Computed values

| compound | symmetry | case | theory | remark | result |
|---|---|---|---|---|---|
| Ga-Zn-O in the amorphous phase (Ga:Zn at. ratio 1:5) | - | Zn atom (bonded to 3 O and 1 H; to 4 O without the defect; 1.88 Å from the defect) at an O vacancy holding two H (charge 0; as two H on metals; the missing O was bonded to 1 Ga and 3 Zn; nearest metals Zn at 1.6 Å, Ga at 2.0 Å, Zn at 2.2 Å, Zn at 2.3 Å and Ga at 3.3 Å) | r2SCAN meta-GGA | such values missed their lab check; a learned potential made the glass | quadrupole coupling C_Q of ⁶⁷Zn 26.6 MHz; field-gradient asymmetry η 0.59 |
| Ge | Fd-3m, #227 | ordered alloy with C substituting for 1 of 16 Ge atoms, Ge15C (F-43m), uncharged cell, stretched in the [111] direction with all other strains free to relax | r2SCAN meta-GGA | - | strain energy (at 15% tensile strain) 158.5 meV/atom; strain energy (at 17.5% tensile strain) 196.1 meV/atom; strain energy (at 20% tensile strain) 233.3 meV/atom |
| monoclinic ZrO2(001) hydroxylated to 7.5 bridged OH groups/nm² | - | C atom (in C6H18HfN3; bonded to 3 H and N; one of 6 alike) of the adsorbed product of the step O-H* + Hf(NMe2)4 → O-Hf(NMe2)3* + HNMe2, adsorbate coverage of 0.93 per nm² | r²SCAN+rVV10 | the product may have lower forms | shortest bond length C-H 1.09 Å; longest bond length C-H 1.10 Å; bond length C-N 1.45 Å; height above the adsorbate-free surface's top heavy atom 3.9 Å |
| Si vacancy with added 3 H near the interface of amorphous SiO2 on amorphous InGaZnO4 | - | a-SiO2 side of interface 1, d = 1.8 Å | TASK | one site in one model; a metastable level in HSE06; includes a wider rearrangement of the stack; an unsure charge correction; the same calculation in HSE06 missed its lab check | transition level above valence band of amorphous InGaZnO4 (0/-1) 0.36 eV |